Computed values

IrRuNb14 (Cmmm, #65) was studied in DFT-r2SCAN, where its hyperbolic bandwidth equals 0.00 eV and its average imaginary part of the interband relative permittivity (800–2500 nm) equals 52.